HfZrTi2Si4 (Pm), +3.6% (001) biaxial strain; DFT-PBE; atomic volume 17 A^3/atom